| Crystal | Symmetry | Case | Method | Remark | Result |
|---|---|---|---|---|---|
| lone Sr adatom on a suspended 1T-PtSe2 sheet, one layer thick, with a single Pt vacancy | - | where it lands from below | r2SCAN+rVV10 | the atom pulls one of the sheet's from its place | Bader charge of Sr 1.51 e; Hirshfeld moment on Sr 0.09 Bohr magnetons; net spin magnetization 2 Bohr magnetons; nearest-neighbour Sr–Pt distance 2.95 Å; nearest-neighbour Sr–Se distance 3.09 Å |
| monoclinic HfO2(001) fluorinated with 7.6 bridging F/nm² | - | recoil ejection of Hf from the surface, kick 25° from the outward normal at a random open azimuth to the Hf atom, which has 4 Hf-O and 2 Hf-F bonds to the surface and lies 1.13 Å below the highest atom, 1.06 nm² cell at 0 K, one trajectory after a recoil of 30.67 eV | r2SCAN molecular dynamics | may be off, as the trajectory didn't conserve energy well | potential energy gained by the system at time 10.81 fs 2.12 eV; potential energy gained by the system at time 20.74 fs 4.10 eV; potential energy gained by the system at time 31.24 fs 5.75 eV; potential energy gained by the system at time 42.74 fs 8.57 eV; potential energy gained by the system at time 57.71 fs 12.66 eV; potential energy gained by the system at time 72.68 fs 12.30 eV |
| HfSiO4 | I4_1/amd | P–Ti defect pair (PSi–TiHf), charge 0, spin 1/2, about C2v symmetry, nucleus: Hf with 8 O at 2.11 to 2.27 Å, 3.71 Å from the atom with the most spin, mean of 2 alike | PBEsol on HSE06 geometries | hardly checked against measurements for such a metal; the isotropic part lacks core polarization | isotropic hyperfine coupling constant of ¹⁷⁷Hf 4.14 MHz; ¹⁷⁷Hf anisotropic hyperfine parameter b (A∥ = a + 2b) 0.43 MHz |
| Al(CH3)2(Cp)(ads) → Al(CH3)2(ads) + Cp(ads) on CoAl(110) with Al/Co termination | - | - | rev-vdW-DF2 | this method missed its lab check; an adsorbate's ring lies on the surface, and has nearly left its metal; a lower path, on which other bonds change too, may exist; further bonds break past the saddle | activation energy (Ea) relative to the adsorbed reactant state 0.16 eV |
| β-Ga2O3 | - | Hg at the Ga position (HgGa), charge 0, spin 1/2, on the Ga site with 6 O at a mean 2.00 Å, about C1 symmetry, nucleus: O with 2 Ga at 1.84 to 1.95 Å and 1 Hg at 2.14 Å, 2.14 Å from the atom with the most spin | DD-PBE0 on HSE06 geometries | - | isotropic hyperfine interaction with the oxygen-17 nucleus -43.7 MHz; anisotropic part b of the ¹⁷O hyperfine interaction (A∥ = a_iso + 2b) -39.7 MHz; e²qQ/h for ¹⁷O 6.88 MHz; net spin within the atom's Voronoi cell 0.234 electrons |
| bare α-quartz SiO2(0001) surface, its dangling bonds closed by Si–O–Si bridges, with HCl added (7.0 per nm²) | - | recoil ejection of HCl from the surface, kick along the outward normal to the group HCl as a whole, which has no covalent bonds to the surface and whose Cl is outermost, 1.44 nm² cell at 0 K | r2SCAN molecular dynamics | not checked against measurements | residual outward E_trans of escaped ClH(ClH)2 (est., E_recoil = 0.208 eV) 0.01 eV; residual outward E_trans of escaped HCl (est., E_recoil = 0.664 eV) 0.35 eV |
| polar orthorhombic (Pca21) HfO2 with Y on 12.5% of the cation sites and compensating vacancies on 3.12% of the O sites | - | (001) film at -2% biaxial strain, one quasi-random Hf28Y4O62 cell, uniform polarization reversal with the polar and spacer layers swapping roles | r2SCAN meta-GGA | not checked against measurements; includes an atom's hop to another site | ΔEsw (switching barrier) 56.1 meV per formula unit; energy difference between the reversed and initial states at fixed dopant positions 40.8 meV per formula unit; Ps = ΔP/2 along the c axis 45.7 μC/cm2 |
| non-crystalline Ga-Zn oxide of metal composition Ga:Zn = 1:1 | - | O atom (bonded to 1 Ga and 2 Zn at 1.80 to 1.94 Å), defect-free, quenched sample 6 | r2SCAN with semicore states | such values missed their lab check; a learned potential made the glass; the sign means little, as η is near 1 | electric quadrupole coupling constant C_Q of the O-17 nucleus 3.93 MHz |
| In dangling bond (backed by two P and one O) with Ge in place of the In near the interface of Al2O3 on In-terminated InP(001) | - | 0.4 Å into the InP from interface 1, the upper cation-terminated (001) face of InP against Al2O3 | HSE06 hybrid DFT | one site in one model; includes a wider rearrangement of the stack; a hybrid's energy for a metal is a doubtful reference; not checked against measurements | passivation reaction energy (negative if exothermic) exchanging atoms with Ge and tetragonal In (Fermi level at mid-gap of InP) 0.79 eV |
| interstitial O near the interface of amorphous SiO2 on amorphous InGaZnO4 | - | 1.8 Å into the amorphous SiO2 from interface 1, bonded to 2 Si at charge +2, bonded to 2 Si at charge -2 | HSE06 hybrid DFT | one site in one model; includes a wider rearrangement of the stack; the defect moves or rebonds away from this site; not converged with the cell's size; an unsure charge correction; its depth differs with its charge; this method missed its lab check | defect level (+2/0) above EV of a-InGaZnO4 1.09 eV; E_CBM(a-InGaZnO4) − ε(+2/0) 1.53 eV; defect level (+2/0) above EV of a-SiO2 1.59 eV; E_CBM(a-SiO2) − ε(+2/0) 5.88 eV |
| Cu | Fm-3m | substitutional Ta-F pair (both on Cu sites), 108-site supercell | PBEsol on rescaled r2SCAN geometries | not checked against measurements; the interaction reaches far, so further shells and periodic images may matter; only an order of magnitude, with no vibrational entropy | log10 of the equilibrium association constant K = [XY]/([X][Y]) in dilute solution at 100 °C (pair and free-solute concentrations per host atom) 7.8; log10 of the equilibrium association constant K = [XY]/([X][Y]) in dilute solution at 400 °C (pair and free-solute concentrations per host atom) 4.3 |
| AlAs(110) slab, otherwise clean | - | reaction CH3* → CH2* + H* (decomposition of an adsorbed fragment; the group's H moves to a surface Al atom that is two bonds from its site, and its C atom bonds to a surface As atom that is bonded to its site) at two bonded surface atoms (Al-CH3 and As-H), 1.36 nm² cell | r2SCAN+rVV10 | its k-points omit Γ, so the gap may be too wide | E_HOMO − E_vac of the slab before the reaction step -5.70 eV; energy of the slab's lowest unoccupied state relative to the vacuum level before reaction -3.81 eV |
| the second transition state in the aqueous cleavage of the Si-Ge bond of SiH2(GeH3)-GeH3 (a cluster model of SiGe) by HF | - | 1 further explicit water, etchant at 1 mol/L, associative path; at this point: Si-Ge breaks and H transfer | ωB97M-V/SMD//B3LYP-D4 | - | Wiberg bond order (WBO) of the silicon–germanium bond to the leaving group 0.42; charge of the central Si in Knizia's intrinsic atomic orbital scheme 0.80 e; IAO partial charge of the leaving germanium atom -0.23 e |
| non-crystalline Ga-Zn oxide of metal composition Ga:Zn = 5:1 | - | O atom (bonded to 3 Ga; 3.19 Å from the defect) at an O vacancy (charge 0; the missing O was bonded to 2 Ga and 1 Zn; nearest metals Ga at 1.6 Å, Ga at 1.7 Å, Zn at 2.6 Å, Ga at 3.0 Å and Ga at 3.3 Å) | HSE06 on r2SCAN geometries | such values missed their lab check; a learned potential made the glass | electric quadrupole coupling constant C_Q of the O-17 nucleus 5.75 MHz |
| α-AlF3, (11-20) surface | - | reaction Al* + F* + C2H6(g) → Al(C2H5)* + HF(g) at a top Al atom (originally bonded to 5 F), 1.39 nm² cell | rev-vdW-DF2//r2SCAN+rVV10 | not checked against measurements | reaction energy of the ligand's uptake 1.77 eV |
| ZnTe | F-43m | vacancy of Zn, net spin 0 μB at charge 0 and 1 μB at charge -1 | HSE06 hybrid DFT | the spin is unsure | ΔQ (0/-1) 13.89 amu^½ Å; ΔR_max between charge states 0 and -1 0.69 Å |